Computed values

Q: What does r2SCAN+rVV10 give for Ca+Zr co-substituted rocksalt GaN (cation-site fractions: 8.33% Ca, 8.33% Zr) (cell and ions relaxed to zero stress, single Ga₄₀Ca₄Zr₄N₄₈ SQS cell)?
A: The mean Bader charge on Ga atoms is 1.67 e, the mean Bader charge on Zr atoms is 2.38 e, the mean Bader charge on Ca atoms is 1.46 e and the mean Bader charge on N atoms is -1.71 e.

Task: estimate the r2SCAN+rVV10 result for sphalerite-structure GaN:(Ca,Hf) with 16.7 at.% Ca and 16.7 at.% Hf relative to all cations (cell and ions relaxed to zero stress, single Ga₃₂Ca₈Hf₈N₄₈ SQS cell).
Answer: mean Bader charge on Ga atoms 1.61 e, mean Bader charge on Hf atoms 2.29 e, mean Bader charge on Ca atoms 1.45 e and mean Bader charge on N atoms -1.70 e

Q: What does r2SCAN+rVV10 give for rock salt GaN with Zn on 8.33% of the cation sites and O on 8.33% of the anion sites (stress-free, one quasi-random Ga44Zn4N44O4 cell)?
A: The mean Bader charge on Ga atoms is 1.77 e, the mean Bader charge on Zn atoms is 1.22 e, the mean Bader charge on N atoms is -1.75 e and the mean Bader charge on O atoms is -1.40 e.

Q: What does r2SCAN+rVV10 give for Zn+Zr co-substituted rocksalt GaN (cation-site fractions: 16.7% Zn, 16.7% Zr) (cell and ions relaxed to zero stress, single Ga₃₂Zn₈Zr₈N₄₈ SQS cell)?
A: The mean Bader charge on Ga atoms is 1.72 e, the mean Bader charge on Zr atoms is 2.39 e, the mean Bader charge on Zn atoms is 1.18 e and the mean Bader charge on N atoms is -1.74 e.

Task: estimate the r2SCAN+rVV10 result for In-substituted wurtzite GaN (41.7% cation-site substitution) (cell and ions relaxed to zero stress, single Ga₂₈In₂₀N₄₈ SQS cell).
Answer: mean Bader charge on Ga atoms 1.65 e, mean Bader charge on In atoms 1.56 e and mean Bader charge on N atoms -1.62 e

Task: estimate the r2SCAN+rVV10 result for h-BN-like GaN with 50% Y substitution on the cation sublattice, layers constrained to be planar (cell and ions relaxed to zero stress, single Ga₂₄Y₂₄N₄₈ SQS cell).
Answer: mean Bader charge on Ga atoms 1.58 e, mean Bader charge on Y atoms 1.98 e and mean Bader charge on N atoms -1.78 e

Task: estimate the r2SCAN+rVV10 result for rock salt GaN with Mg on 4.17% of the cation sites and Ti on 4.17% of the cation sites (stress-free, one quasi-random Ga44Mg2Ti2N48 cell).
Answer: mean Bader charge on Ga atoms 1.76 e, mean Bader charge on Ti atoms 2.12 e, mean Bader charge on Mg atoms 1.72 e and mean Bader charge on N atoms -1.77 e

Q: What does r2SCAN+rVV10 give for wurtzite GaN co-doped with Mg (12.5% of cation sites) and Zr (12.5% of cation sites) (cell and ions relaxed to zero stress, single Ga₃₆Mg₆Zr₆N₄₈ SQS cell)?
A: The mean Bader charge on Ga atoms is 1.65 e, the mean Bader charge on Zr atoms is 2.29 e, the mean Bader charge on Mg atoms is 1.70 e and the mean Bader charge on N atoms is -1.74 e.

Task: estimate the r2SCAN+rVV10 result for Hf₀.₅Zr₀.₅O₂ in the tetragonal P42/nmc structure with Ga replacing 6.25% of the cations, charge-balanced by vacancies on 1.56% of the O sites (epitaxial constraint: polar phase (111), biaxial strain -3%, orientation of lowest energy for this phase, 1 SQS, Hf₁₅Zr₁₅Ga₂O₆₃) (remark: the tetragonal cell is distorted, and is tetragonal only on average).
Answer: mean Bader charge on Ga atoms 2.00 e, mean Bader charge on Hf atoms 2.72 e, mean Bader charge on Zr atoms 2.68 e and mean Bader charge on O atoms -1.35 e

Q: What does r2SCAN+rVV10 give for Er-substituted wurtzite GaN (50% cation-site substitution) (cell and ions relaxed to zero stress, single Ga₂₄Er₂₄N₄₈ SQS cell)?
A: The mean Bader charge on Ga atoms is 1.60 e, the mean Bader charge on Er atoms is 1.91 e and the mean Bader charge on N atoms is -1.76 e.

Task: estimate the r2SCAN+rVV10 result for Sc-doped wurtzite GaN with Sc on 16.7% of cation sites, confined to alternate (0001) planes (unstrained Ga₄₀Sc₈N₄₈ supercell).
Answer: mean Bader charge on Ga atoms 1.65 e, mean Bader charge on Sc atoms 1.89 e and mean Bader charge on N atoms -1.69 e

Q: What does r2SCAN+rVV10 give for calcium and germanium co-doped GaN, hexagonal BN-like polymorph with planarity enforced, 8.33% and 8.33% of cation sites respectively (cell and ions relaxed to zero stress, single Ga₄₀Ca₄Ge₄N₄₈ SQS cell)?
A: The mean Bader charge on Ga atoms is 1.69 e, the mean Bader charge on Ca atoms is 1.42 e, the mean Bader charge on Ge atoms is 2.09 e and the mean Bader charge on N atoms is -1.70 e.

Task: estimate the r2SCAN+rVV10 result for zinc blende GaN with Mg on 8.33% of the cation sites and Ti on 8.33% of the cation sites (stress-free, one quasi-random Ga40Mg4Ti4N48 cell).
Answer: mean Bader charge on Ga atoms 1.65 e, mean Bader charge on Ti atoms 2.03 e, mean Bader charge on Mg atoms 1.69 e and mean Bader charge on N atoms -1.68 e

Task: estimate the r2SCAN+rVV10 result for layered hexagonal (held flat) GaN with Gd on 8.33% of the cation sites (clamped to the wurtzite phase's (0001) plane at -3% biaxial strain, one quasi-random Ga44Gd4N48 cell).
Answer: mean Bader charge on Ga atoms 1.63 e, mean Bader charge on Gd atoms 1.96 e and mean Bader charge on N atoms -1.66 e

Task: estimate the r2SCAN+rVV10 result for wurtzite GaN with Er on 16.7% of the cation sites (stress-free, one quasi-random Ga40Er8N48 cell).
Answer: mean Bader charge on Ga atoms 1.64 e, mean Bader charge on Er atoms 1.93 e and mean Bader charge on N atoms -1.69 e

Task: estimate the r2SCAN+rVV10 result for layered hexagonal (held flat) GaN with Gd on 16.7% of the cation sites (clamped to the wurtzite phase's (0001) plane at -3% biaxial strain, one quasi-random Ga40Gd8N48 cell).
Answer: mean Bader charge on Ga atoms 1.61 e, mean Bader charge on Gd atoms 1.94 e and mean Bader charge on N atoms -1.66 e

Task: estimate the r2SCAN+rVV10 result for h-BN-like Ga₀.₇₅Sc₀.₂₅N with 12.5% B substitution on the cation sublattice, layers constrained to be planar (cell and ions relaxed to zero stress, single Ga₃₀Sc₁₂B₆N₄₈ SQS cell).
Answer: mean Bader charge on Ga atoms 1.67 e, mean Bader charge on B atoms 2.24 e, mean Bader charge on Sc atoms 1.90 e and mean Bader charge on N atoms -1.80 e

Q: What does r2SCAN+rVV10 give for rock salt Al0.67Sc0.33N with Ga on 33.3% of the cation sites (stress-free, one quasi-random Sc16Al16Ga16N48 cell)?
A: The mean Bader charge on Ga atoms is 1.71 e, the mean Bader charge on Sc atoms is 1.91 e, the mean Bader charge on Al atoms is 2.52 e and the mean Bader charge on N atoms is -2.04 e.

Task: estimate the r2SCAN+rVV10 result for zinc blende Ga₀.₇₅Sc₀.₂₅N doped with 4.17% Y on the cation sites (cell and ions relaxed to zero stress, single Ga₃₄Sc₁₂Y₂N₄₈ SQS cell).
Answer: mean Bader charge on Ga atoms 1.62 e, mean Bader charge on Sc atoms 1.88 e, mean Bader charge on Y atoms 1.97 e and mean Bader charge on N atoms -1.70 e

Task: estimate the r2SCAN+rVV10 result for wurtzite GaN co-doped with Zn (4.17% of cation sites) and Ta (2.08% of cation sites) (cell and ions relaxed to zero stress, single Ga₄₅Zn₂TaN₄₈ SQS cell).
Answer: mean Bader charge on Ga atoms 1.67 e, mean Bader charge on Zn atoms 1.12 e, mean Bader charge on Ta atoms 2.52 e and mean Bader charge on N atoms -1.66 e

Task: estimate the r2SCAN+rVV10 result for tetragonal (P42/nmc) ZrO2 with Ga on 6.25% of the cation sites and compensating vacancies on 1.56% of the O sites (clamped to the polar phase's (001) plane at -1% biaxial strain, in its own lowest orientation, one quasi-random Zr30Ga2O63 cell).
Answer: mean Bader charge on Ga atoms 1.99 e, mean Bader charge on Zr atoms 2.69 e and mean Bader charge on O atoms -1.34 e

Q: What does r2SCAN+rVV10 give for h-BN-like GaN with 8.33% B substitution on the cation sublattice, layers constrained to be planar (film constrained in plane to the (0001) net of the wurtzite phase, equibiaxial strain -1%, alloy modeled by one Ga₄₄B₄N₄₈ SQS)?
A: The mean Bader charge on Ga atoms is 1.69 e, the mean Bader charge on B atoms is 2.29 e and the mean Bader charge on N atoms is -1.74 e.

Q: What does r2SCAN+rVV10 give for B-substituted wurtzite GaN (4.17% cation-site substitution) ((0001) layer biaxially strained by +1%, one Ga₄₆B₂N₄₈ quasirandom cell, no configurational averaging)?
A: The mean Bader charge on Ga atoms is 1.66 e, the mean Bader charge on B atoms is 2.19 e and the mean Bader charge on N atoms is -1.68 e.

Task: estimate the r2SCAN+rVV10 result for h-BN-like GaN with 33.3% Yb substitution on the cation sublattice, layers constrained to be planar (cell and ions relaxed to zero stress, single Ga₃₂Yb₁₆N₄₈ SQS cell).
Answer: mean Bader charge on Ga atoms 1.64 e, mean Bader charge on Yb atoms 1.94 e and mean Bader charge on N atoms -1.74 e